DFT results

SnBr4 adsorbate on the clean (111) surface of copper, coverage 1.14 per nm², reacted: split into SnBr2 (on Cu) and 2 × Br (on Cu), 2 Br-Sn bonds opened / r2SCAN+rVV10 / nonlocal correlation contribution to the adsorption energy (dispersion) -0.96 eV
diethylzinc on a clean iridium (111) surface, coverage 0.98 per nm², reacted: split into ZnC2H5 (on Ir) and C2H5 (on Ir), 1 Zn-C bond opened / r2SCAN+rVV10 / nonlocal correlation contribution to the adsorption energy (dispersion) -0.64 eV
CoCp2 adsorbed on hydroxylated wurtzite ZnO(10-10), with 3.0 terminal OH, 3.0 bridging OH and 3.0 H2O per nm², coverage 0.75 per nm², intact / r2SCAN+rVV10 (remark: the gap nearly closes, so it's sensitive to the cell and method) / nonlocal correlation contribution to the adsorption energy (dispersion) -0.46 eV
XeF2 adsorbed on the Mo(110)(2×1)-O surface with O in threefold hollows at 1/2 ML, coverage 0.89 per nm², reacted: split into Xe (unbound) and 2 × F (on Mo), 2 Xe-F bonds opened / r2SCAN+rVV10 / nonlocal correlation contribution to the adsorption energy (dispersion) -0.36 eV
XeF2 on clean Ge(100)-p(2×2) with buckled dimers, coverage 0.78 per nm², reacted: split into Xe (unbound) and 2 × F (on Ge), 2 Xe-F bonds opened / r2SCAN+rVV10 / nonlocal correlation contribution to the adsorption energy (dispersion) -0.17 eV
atomic N adsorbed on fluorinated bixbyite In2O3(111), with 3.4 bridging F per nm², coverage 0.56 per nm² / r2SCAN+rVV10 (remark: the gap nearly closes, so it's sensitive to the cell and method; a bond of the surface opens) / nonlocal correlation contribution to the adsorption energy (dispersion) -0.11 eV / adsorption ΔZPE 0.10 eV / top harmonic vibrational wavenumber of the adsorbate 1474 cm-1
SiH2I2 adsorbate on the clean (0001) surface of ruthenium, coverage 0.99 per nm², reacted: split into Si (on Ru), 2 × H (on Ru) and 2 × I (on Ru), 2 Si-H and 2 I-Si bonds opened / r2SCAN+rVV10 / nonlocal correlation contribution to the adsorption energy (dispersion) -0.86 eV
Ru(EtCp)2 adsorbed on bare monoclinic WO3(001), coverage 0.92 per nm², intact / r2SCAN+rVV10 (remark: the gap nearly closes, so it's sensitive to the cell and method) / nonlocal correlation contribution to the adsorption energy (dispersion) -0.71 eV